Computed values

We ran r2SCAN on a sheet of Ta2WMo2S10 (Cm) (2 layers) and found that its WF is 6.00 eV.
When a (100) slab of tetragonal MgLu2Ge2 (No. 127) (10.6 Å film) is calculated with HSE06, the WF is 3.09 eV.